DFT results

Crystal & Symmetry & Functional & Density of states at the Fermi level with spin-orbit coupling [per eV per atom] \\
\hline
monoclinic Mg$_3$RhBi & No. 6 & r2SCAN meta-GGA & 0.32 \\
Ba3Pd6Sb2As & P-3m1 & r²SCAN+rVV10 & 0.49 \\
orthorhombic Tl$_3$SbO$_7$ & No. 63 & r2SCAN meta-GGA & 0.03 \\
monoclinic La$_3$Ru$_2$Sn$_3$ & No. 12 & r2SCAN meta-GGA & 0.60 \\
monoclinic Ba$_5$SrPt$_3$ & No. 10 & r2SCAN meta-GGA & 0.33 \\
orthorhombic PdSnTe & No. 61 & r2SCAN meta-GGA & 0.16 \\
orthorhombic SrPtGa & No. 62 & r2SCAN meta-GGA & 0.71 \\
tetragonal Ba$_2$Ag$_4$BiAs$_3$ & No. 115 & r²SCAN+rVV10 & 0.29 \\
hexagonal Ni$_6$CuSn & No. 187 & r2SCAN meta-GGA & 1.00 \\
trigonal NiAuBi$_2$ & No. 164 & r2SCAN meta-GGA & 0.45 \\
orthorhombic Pt$_3$Bi$_2$Sb & No. 63 & r2SCAN meta-GGA & 0.47 \\
MgIn8Sn2 & P4/mmm & r2SCAN meta-GGA & 0.44 \\